HSE06+D3(BJ) run on LaCa2P2 (No. 166) finished: calculated energy gap = 0.00 eV